With PBEsol on HSE06 geometries, we obtain for a regular Si-Si bond with added H (charge +1; 1.1 Å into the Si from the interface; nearest its centre are Si at 0.8 Å, H at 1.4 Å and Si at 1.8 Å) in a stack of SiO2 on Si(001) (model 3) (remark: atoms' shifts narrowly missed their lab check; one small model of the interface; the named bond stays whole, and another breaks) a Si 2p ΔBE due to the defect (initial state, single atom, r = 2.9 Å from the defect centre) of 1.02 eV, a Si 2p ΔBE due to the defect (initial state, single atom, r = 3.0 Å from the defect centre) of 0.44 eV, an O 1s ΔBE due to the defect (initial state, single atom, r = 3.4 Å from the defect centre) of 0.42 eV, an O 1s ΔBE due to the defect (initial state, single atom, r = 3.5 Å from the defect centre) of 0.68 eV, a Si 2p ΔBE due to the defect (initial state, single atom, r = 3.5 Å from the defect centre) of 0.29 eV and an initial-state ΔBE(Si 2p) due to the defect (single atom, 3rd highest ΔBE of 3 site types 3.6 Å from defect center) of 0.25 eV.